DFT results

| crystal | symmetry | case | functional | remark | result |
|---|---|---|---|---|---|
| Bi2Ag5Cs | P3m1 | - | PET-MAD-S 1.6 (machine-learned potential) | - | elastic constant C11 33.74 GPa; elastic constant C12 54.45 GPa; elastic constant C13 10.61 GPa; elastic constant C33 42.82 GPa; elastic constant C44 -0.99 GPa |
| AuZrSrLi | F-43m | - | PET-MAD-S 1.6 (machine-learned potential) | doubtful: the cell is unstable against strain in DFT | elastic constant C11 90.48 GPa; elastic constant C12 41.85 GPa; elastic constant C44 -13.68 GPa |
| AuAgNa2S2 | P-6m2 | - | PBEsol | doubtful: the cell is unstable against strain in DFT | elastic constant C11 74.26 GPa; elastic constant C12 129.0 GPa; elastic constant C13 18.04 GPa; elastic constant C33 34.39 GPa; elastic constant C44 10.98 GPa |
| Ta2Ti2C3 | R3m | - | PBEsol | doubtful: the cell is unstable against strain in DFT | elastic constant C11 416.3 GPa; elastic constant C12 145.9 GPa; elastic constant C13 147.3 GPa; elastic constant C33 394.9 GPa; elastic constant C44 -123.6 GPa |
| InPt3Sb | P-6m2 | - | HSE06 | doubtful: the cell is unstable against strain in DFT | elastic constant C11 175.1 GPa; elastic constant C12 216.8 GPa; elastic constant C13 93.98 GPa; elastic constant C33 291.4 GPa; elastic constant C44 21.89 GPa |
| Al5AgTa2 | P4/mmm | - | EAM (force field) | - | elastic constant C11 115.2 GPa; elastic constant C12 164.0 GPa; elastic constant C13 91.32 GPa; elastic constant C33 100.8 GPa; elastic constant C44 34.39 GPa |
| ZnPtPdSc | F-43m | - | HSE06 | doubtful: the cell is unstable against strain in DFT | elastic constant C11 129.3 GPa; elastic constant C12 147.0 GPa; elastic constant C44 62.97 GPa |
| In2Co2Sr | I4/mmm | - | PBEsol | doubtful: the cell is unstable against strain in DFT | elastic constant C11 106.5 GPa; elastic constant C12 47.68 GPa; elastic constant C13 57.62 GPa; elastic constant C33 91.32 GPa; elastic constant C44 -52.38 GPa |
| Cr4C5 | I4/m | - | MACE-MPA-0 (machine-learned potential) | - | elastic constant C11 202.1 GPa; elastic constant C12 372.0 GPa; elastic constant C13 189.2 GPa; elastic constant C33 511.4 GPa; elastic constant C44 113.0 GPa |
| Y2GeMoO8 | I-4 | - | MACE-MPA-0 (machine-learned potential) | doubtful: the cell is unstable against strain in DFT | elastic constant C11 241.7 GPa; elastic constant C12 137.6 GPa; elastic constant C13 90.99 GPa; elastic constant C33 214.4 GPa; elastic constant C44 37.70 GPa |
| ScLuIn6O2 | Fm-3m | - | MACE-MPA-0 (machine-learned potential) | - | elastic constant C11 1264 GPa; elastic constant C12 485.6 GPa; elastic constant C44 -235.2 GPa |
| In2ZrY | Fm-3m | - | PBEsol | doubtful: the cell is unstable against strain in DFT | elastic constant C11 48.94 GPa; elastic constant C12 94.90 GPa; elastic constant C44 43.52 GPa |
| NbCu2As2 | P-3m1 | - | MACE-MPA-0 (machine-learned potential) | - | elastic constant C11 135.4 GPa; elastic constant C12 80.58 GPa; elastic constant C13 91.48 GPa; elastic constant C33 159.0 GPa; elastic constant C44 -4.10 GPa |
| InRh2Ru | Fm-3m | - | MACE-MPA-0 (machine-learned potential) | doubtful: the cell is unstable against strain in DFT | elastic constant C11 140.6 GPa; elastic constant C12 233.2 GPa; elastic constant C44 99.71 GPa |
| Pt2Y2La2O | I4/mmm | - | SevenNet-l3i5 (machine-learned potential) | - | elastic constant C11 99.25 GPa; elastic constant C12 69.60 GPa; elastic constant C13 66.86 GPa; elastic constant C33 117.5 GPa; elastic constant C44 -67.26 GPa |
| ScAlPAs | P-4m2 | - | PET-OMAD-S (machine-learned potential) | - | elastic constant C11 104.5 GPa; elastic constant C12 38.07 GPa; elastic constant C13 60.07 GPa; elastic constant C33 104.9 GPa; elastic constant C44 -2.41 GPa |
| ordered YCl1.5I1.5 | P-6 | - | PBEsol | doubtful: the cell is unstable against strain in DFT | elastic constant C11 -5.36 GPa; elastic constant C12 27.14 GPa; elastic constant C13 25.89 GPa; elastic constant C33 79.05 GPa; elastic constant C44 24.59 GPa |
| NaLuSSe | R-3m | - | PET-OMAD-S (machine-learned potential) | - | elastic constant C11 65.59 GPa; elastic constant C12 58.31 GPa; elastic constant C13 32.60 GPa; elastic constant C33 58.14 GPa; elastic constant C44 23.55 GPa |
| α-magnesium hydride | - | at 4.5 GPa | PBEsol | - | elastic constant C11 19.67 GPa; elastic constant C12 122.0 GPa; elastic constant C13 45.47 GPa; elastic constant C33 156.6 GPa; elastic constant C44 41.27 GPa |
| ordered Sn0.25Si0.75O2 | P-4 | - | PBEsol | doubtful: the cell is unstable against strain in DFT | elastic constant C11 61.73 GPa; elastic constant C12 -20.24 GPa; elastic constant C13 17.76 GPa; elastic constant C33 70.47 GPa; elastic constant C44 -47.71 GPa |
| IrLiO2 | P-3m1 | - | PBEsol | doubtful: the cell is unstable against strain in DFT | elastic constant C11 232.9 GPa; elastic constant C12 76.22 GPa; elastic constant C13 33.67 GPa; elastic constant C33 216.2 GPa; elastic constant C44 -4.27 GPa |
| AlIrHfBa | F-43m | - | BEEF-vdW | - | elastic constant C11 136.4 GPa; elastic constant C12 73.69 GPa; elastic constant C44 -11.71 GPa; 50th-percentile optical transition energy 1.526 eV |
| ZrAg2F6 | P-31m | - | PBEsol | doubtful: the cell is unstable against strain in DFT | elastic constant C11 54.96 GPa; elastic constant C12 49.16 GPa; elastic constant C13 61.41 GPa; elastic constant C33 85.46 GPa; elastic constant C44 3.32 GPa |
| PdZn4La | F-43m | - | PET-MAD-S 1.6 (machine-learned potential) | doubtful: the cell is unstable against strain in DFT | elastic constant C11 75.52 GPa; elastic constant C12 80.63 GPa; elastic constant C44 -5.48 GPa |
| AlNaS2 | I-4m2 | - | MACE-MPA-0 (machine-learned potential) | - | elastic constant C11 122.4 GPa; elastic constant C12 9.34 GPa; elastic constant C13 17.67 GPa; elastic constant C33 79.53 GPa; elastic constant C44 -2.69 GPa |
| ZnAu4Li3 | P4/mmm | - | PET-MAD-S 1.6 (machine-learned potential) | - | elastic constant C11 66.85 GPa; elastic constant C12 72.64 GPa; elastic constant C13 65.84 GPa; elastic constant C33 105.0 GPa; elastic constant C44 35.16 GPa |
| Au3Zn | I4/mmm | - | HSE06 | doubtful: the cell is unstable against strain in DFT | elastic constant C11 134.8 GPa; elastic constant C12 143.2 GPa; elastic constant C13 129.2 GPa; elastic constant C33 153.5 GPa; elastic constant C44 31.49 GPa |
| TiHf4 | R-3m | - | MACE-MPA-0 (machine-learned potential) | doubtful: the cell is unstable against strain in DFT | elastic constant C11 146.7 GPa; elastic constant C12 93.62 GPa; elastic constant C13 72.02 GPa; elastic constant C33 157.5 GPa; elastic constant C44 12.52 GPa |
| SnCuAgSc | F-43m | - | SevenNet-l3i5 (machine-learned potential) | - | elastic constant C11 82.61 GPa; elastic constant C12 85.87 GPa; elastic constant C44 24.63 GPa |
| tetragonal scheelite lutetium niobate | - | - | PBEsol | doubtful: the cell is unstable against strain in DFT | elastic constant C11 281.9 GPa; elastic constant C12 130.9 GPa; elastic constant C13 73.04 GPa; elastic constant C33 229.6 GPa; elastic constant C44 32.97 GPa |
| BeBiO3 | R3 | - | MACE-MPA-0+D3(BJ) (machine-learned potential) | - | elastic constant C11 190.8 GPa; elastic constant C12 82.68 GPa; elastic constant C13 0.20 GPa; elastic constant C33 71.00 GPa; elastic constant C44 -12.00 GPa |
| Be4NaAs3 | P4/mmm | - | PET-MAD-S 1.6 (machine-learned potential) | - | elastic constant C11 151.8 GPa; elastic constant C12 -1.22 GPa; elastic constant C13 19.88 GPa; elastic constant C33 112.3 GPa; elastic constant C44 -2.90 GPa |